r2SCAN+rVV10 with HSE06 band edges gives the SnSe2/ZrSe3 vdW heterojunction an electron barrier from the lower sheet into the upper of -0.442 eV.
r2SCAN+rVV10 with HSE06 band edges predicts that WSe2 on HfNCl has an electron barrier from the lower sheet into the upper of 0.592 eV.
r2SCAN+rVV10 with HSE06 band edges predicts that the SiH/HfNBr vdW heterojunction has an electron barrier from the lower sheet into the upper of 1.375 eV.
r2SCAN+rVV10 with HSE06 band edges predicts that Mo0.75W0.25Se2 on WTeS has an electron barrier from the lower sheet into the upper of 0.614 eV.
r2SCAN+rVV10 with HSE06 band edges gives the In2Se3-oct/SiH vdW heterojunction (remark: unreliable, as it has next to no gap) an electron barrier from the lower sheet into the upper of -2.582 eV.
r2SCAN+rVV10 with HSE06 band edges gives the GeS/PtSe2 vdW heterojunction an electron barrier from the lower sheet into the upper of 0.904 eV.
r2SCAN+rVV10 with HSE06 band edges predicts that the PdS2/HfSSe vdW heterojunction has an electron barrier from the lower sheet into the upper of 0.772 eV.
r2SCAN+rVV10 with HSE06 band edges predicts that the GeS/MgPSe3 vdW heterojunction has an electron barrier from the lower sheet into the upper of 0.457 eV.
r2SCAN+rVV10 with HSE06 band edges gives the BiOI/PtSe2 vdW heterojunction an electron barrier from the lower sheet into the upper of -0.707 eV.
r2SCAN+rVV10 with HSE06 band edges predicts that PtS2 on ZrSeS has an electron barrier from the lower sheet into the upper of 0.590 eV.
r2SCAN+rVV10 with HSE06 band edges gives the HfS2/TeO2 vdW heterojunction an electron barrier from the lower sheet into the upper of -1.935 eV.
r2SCAN+rVV10 with HSE06 band edges gives the WSeTe/PtSeTe vdW heterojunction an electron barrier from the lower sheet into the upper of 0.432 eV.
r2SCAN+rVV10 with HSE06 band edges gives the PtSSe/W0.75Mo0.25Se2 vdW heterojunction an electron barrier from the lower sheet into the upper of -0.266 eV.
r2SCAN+rVV10 with HSE06 band edges gives the antimonene/SnS2 vdW heterojunction (remark: unreliable, as it has next to no gap) an electron barrier from the lower sheet into the upper of 1.440 eV.
r2SCAN+rVV10 with HSE06 band edges predicts that the ZrSeS/WSSe vdW heterojunction has an electron barrier from the lower sheet into the upper of -1.515 eV.
r2SCAN+rVV10 with HSE06 band edges predicts that the InSe/MoS2 vdW heterojunction has an electron barrier from the lower sheet into the upper of 0.111 eV.